Calculated properties

At the r²SCAN+rVV10 level, Bi₂OS₂ (space group P4/nmm) shows a density of 7.62 g/cc, an energy relative to the most stable decomposition products of -6 meV per atom and a crystal binding energy relative to isolated atoms of 3.58 eV per atom. According to r2SCAN meta-GGA, CaGeF₆ (space group Fm-3m) has a density of 2.85 g/cc, an energy relative to the most stable decomposition products of 7 meV per atom and a crystal binding energy relative to isolated atoms of 4.67 eV per atom.